At the r²SCAN level, orthorhombic Al₄NiRhRuCu (#25) ([100]–[010] shear strain: +1.5%) shows an average nearest-neighbor distance ⟨d_NN⟩ of 2.524 Å, a minimum first-shell distance around Cu of 2.535 Å and a longest Cu bond length in the first coordination shell of 2.991 Å. According to PW91, tetragonal ordered Ga₀.₅Al₀.₅P (#115) has a cell volume per atom of 20.9 Å^3/atom.